1. rhombohedral AlB4P3As2 (space group R3m): GFN1-xTB (tight binding) electron effective mass m* 0.44 m0
2. rhombohedral CuSbSeTe (space group R-3m): r2SCAN+D3(BJ) electron effective mass m* 0.13 m0
3. tetragonal Zr3Pt4As4 (space group I-42m), on the lattice of Zr3Pt4Sb4: DFT-r2SCAN electron effective mass m* 0.12 m0
4. cubic CsPbBr3 (space group Pm-3m), -4.5% uniaxial strain along [001], other dimensions held: DFT-PBEsol electron effective mass m* 0.17 m0
5. MgSn3O4 (space group P4mm), at 2 GPa: r2SCAN+D3(BJ) electron effective mass m* 0.39 m0
6. monoclinic C8H6S2 (space group P21/c): rVV10 electron effective mass m* 2.66 m0
7. C2H16B9N (space group P21): r2SCAN-L (remark: doubtful) electron effective mass m* 1.99 m0
8. rhombohedral MgHg3STe3 (space group R3m): rMGGAC electron effective mass m* 0.09 m0
9. GaSeF (space group P63mc): DFT-HSE06 electron effective mass m* 0.09 m0
10. wurtzite-derived Mg2PN3, -1.2% biaxial strain in the (100) plane: SCAN electron effective mass m* 0.41 m0
11. monoclinic C12H6Te6 (space group C2/c): vdW-DF3-opt1 (remark: doubtful) electron effective mass m* 1.45 m0
12. monoclinic Mg2CdSn3O6 (space group Cm), +2.25% shear strain between [100] and [010]: rev-vdW-DF2 electron effective mass m* 0.30 m0
13. rhombohedral CaBi2SnO6 (space group R3): DFT-r2SCAN electron effective mass m* 0.98 m0
14. tetragonal Sr2Sc2O5 (space group P4/mmm): MS2 electron effective mass m* 0.78 m0
15. triclinic C6H12N2PdS4 (space group P-1): rVV10 (remark: doubtful) electron effective mass m* 5.25 m0
16. tetragonal Cd2HgS2Te (space group I-4m2): AK13 electron effective mass m* 0.19 m0
17. orthorhombic Cs2Li2NiPdSe4 (space group Pmm2): r2SCAN+rVV10 electron effective mass m* 0.68 m0
18. trigonal Hf4SnS6Se4 (space group P3m1), at 0.5 GPa: rev-vdW-DF2 electron effective mass m* 0.51 m0
19. TeAsI (space group P21/m), +2.4% biaxial strain in the (100) plane: PBEsol+D3(BJ) (remark: doubtful) electron effective mass m* 0.23 m0
20. monoclinic NaCu7O4 (space group C2/m): DFT-PBEsol electron effective mass m* 1.85 m0
21. rhombohedral Y6WS12 (space group R-3), -2.4% biaxial strain in the (0001) plane: DFT-r2SCAN electron effective mass m* 0.78 m0
22. orthorhombic sulfuryl chloride (space group Fdd2): HSE06+D3 (remark: doubtful) electron effective mass m* 1.78 m0
23. Pb2ScBiO6 (space group R-3): WC electron effective mass m* 0.53 m0
24. C11H7N (space group P21): rVV10 electron effective mass m* 2.94 m0
25. rhombohedral Ba2TlNbO6 (space group R-3), -0.8% uniaxial strain along [0001]: TASK electron effective mass m* 0.33 m0
26. cubic barium aluminum niobate (space group Fm-3m), +1% biaxial strain in the (111) plane: DFT-r2SCAN (remark: doubtful: the result may have an error that comes from the set-up or the analysis) electron effective mass m* 1.12 m0
27. In2Al5As4P3 (space group R3m), at 1 GPa: DFT-PBEsol electron effective mass m* 0.35 m0
28. MgCd3SeTe3 (space group Amm2): GAM electron effective mass m* 0.09 m0
29. cubic NaBa4Ta3O12 (space group Im-3m), +1.5% shear strain between [110] and [001]: r2SCAN+rVV10 electron effective mass m* 0.81 m0
30. rhombohedral InAl4P4Sb (space group R3m), +3% biaxial strain in the (0001) plane: SCAN electron effective mass m* 0.38 m0
31. triclinic Cu2HPO4 (space group P1): DFT-r2SCAN electron effective mass m* 0.77 m0
32. orthorhombic BaSi2 (space group Pnma), +1.5% biaxial strain in the (010) plane: DFT-PBEsol electron effective mass m* 0.35 m0